Computed values

Formula; Case; Theory; Remark; Result
amorphous SiO2 with 4.1 OH/nm²; "reaction C2H2N3* + H2 → triazole + H* at a full inhibitor layer of 1,2,4-triazole (bound by triazole + OH* → C2H2N3* + H2O; 3.4 per nm²), 1.45 nm² of surface per supercell"; r2SCAN+rVV10; "one patch of a glass that a learned potential made; the slab has a lower form"; Bader charge on the reacting Si atom in the transition state 3.26 e
amorphous Si3N4 with 4.3 NH2 and 4.3 NH per nm²; reaction MoOF4 → MoOF3* + F* (opening one of the surface's Si-N bonds), 1.16 nm² cell; r2SCAN+rVV10; "one patch of a glass that a learned potential made; the slab has a lower form"; "Bader charge on the reacting Si atom in the transition state 3.17 e; Bader charge on the reacting N atom in the transition state -1.84 e; Bader charge on the reacting Mo atom in the transition state 2.97 e; Bader charge on the reacting F atom in the transition state -0.74 e"
H-covered (0001) face of 4H-SiC; "reaction CH4(g) + H* → CH3* + H2(g) (exchange with a surface group; the two bonds swap partners) at a surface Si atom, slab model with a 0.98 nm² lateral cell"; r2SCAN+rVV10; -; "Bader charge on the reacting Si atom in the transition state 2.86 e; Bader charge on the reacting C atom in the transition state -0.43 e"
bare C54 TiSi2(001) surface; "reaction AcOH → C2H3O2* + H* (by C-H scission; AcOH = acetic acid), 1.57 nm² of surface per supercell"; r2SCAN+rVV10; the slab has a lower form; "Bader charge on the reacting Si atom in the transition state -0.27 e; Bader charge on the reacting C atom in the transition state -0.05 e; Bader charge on the reacting H atom in the transition state -0.26 e"
amorphous Al2O3 with 7.2 OH/nm²; "reaction C3H9Si* + H2O → C3H10OSi + H* at a full inhibitor layer of (dimethylamino)trimethylsilane (bound by SiMe3(NMe2) + H* → SiC3H9* + C2H7N; 2.7 per nm²), 1.11 nm² of surface per supercell"; r2SCAN+rVV10; "one patch of a glass that a learned potential made; the slab has a lower form"; Bader charge on the reacting Si atom in the transition state 3.03 e
bare Ru(0001); reaction Si(OH)(OtBu)3 → Si(OH)(OtBu)2* + OtBu* (Si(OH)(OtBu)3 = tris(tert-butoxy)(hydroxy)silane), 1.01 nm² cell; r2SCAN+rVV10; crowded by its periodic images; "Bader charge on the reacting Si atom in the transition state 2.51 e; Bader charge on the reacting O atom in the transition state -1.18 e"